- Al2Cu, slab cut parallel to the (001) plane, ≈13-Å-thick layer, film plane {111} in the underlying cubic frame, outermost Cu exchanged for Ni: DFT-PBEsol calculated band gap 0.00 eV
- Ir2Pd3 (space group No. 71), (001) surface plane, 20.3 Å thick layer: DFT-PBEsol surface formation energy 2.11 J m-2
- dhcp Pd, (10-10) surface plane, 7.1 Å thick layer: DFT-PBE calculated band gap 0.00 eV [lab value: bulk Pd (phase not stated): band gap = 0 eV (a metal, no gap)]
- Sr2CaMgC4O12 (space group Pm): HSE03 (remark: doubtful: it includes the strain energy of another functional's geometry) alloy formation enthalpy from the Pmc21 parent compounds SrCaC2O6 and SrMgC2O6 -7.525 meV per atom